DFT results

compound & space group & method & density [g/cm³] & mean distance to the nearest neighbour [Å] & lattice constant a [Å] & lattice constant b [Å] & lattice constant c [Å] & mean distance from C to its 6 nearest neighbours [Å] \\
\hline
Hf3AlC & Cmcm & PBEsol & 11.24 & 2.380 & 3.326 & 11.38 & 8.964 & 2.261 \\